Calculated properties

[r2SCAN+rVV10] tetragonal Ni2MnNb (I4/mmm), at the lattice parameters of MoMnNi2: net magnetic moment = 0.66 μB/atom
[DFT (r2SCAN)] orthorhombic PdZrSi (Pnma), at 6 GPa: longest distance from Si to its first shell of neighbours = 2.804 Å, change in volume = -3.213 %
[PBEsol+D3] monoclinic Ag2SrGeS3Se (P21) (remark: doubtful: it includes the strain energy of another functional's geometry): energy relative to the P1 order = 1.335 meV/atom
[DFT-PBEsol] tetragonal Li5PS (P4/mmm): lowest optical phonon at the zone centre (negative if imaginary) = 166.0 cm⁻¹, mean electronic relative permittivity = 5.844, long-wavelength refractive index (mean over directions) = 2.417, birefringence (extraordinary less ordinary index) = -0.014
[PET-MAD-S 1.6 (machine-learned potential)] scheelite-type MoCaO4: elastic constant C44 = 36.33 GPa, Poisson's ratio (Hill average) = 0.298, longitudinal speed of sound in a polycrystal = 5.659 km/s, transverse speed of sound in a polycrystal = 3.035 km/s, elastic Debye temperature = 429.3 K; vs observed: C44 36.9 GPa (tetragonal 4/m, single crystal), Poisson's ratio 0.29, longitudinal speed of sound 5.634 km/s (293 K, Hill average from single-crystal elastic constants), transverse speed of sound 3.06 km/s (293 K, Hill average from single-crystal elastic constants), Debye temperature 432.8 K (298 K, from elastic constants, Hill average from single-crystal elastic constants, ultrasonic pulse)
[DFT-PBEsol] monoclinic NiGe2 (C2/m): formation energy = -0.18 eV/atom
[hybrid DFT (HSE06)] tetragonal PbTiBa2O6 (P4/mmm), at the lattice parameters of Ba2TiRuO6: computed band gap = 1.79 eV
[DFT (r2SCAN)] tetragonal TaAu3Te4 (P-42m), -1% (001) biaxial strain: strain normal to the (001) plane = 0.794 %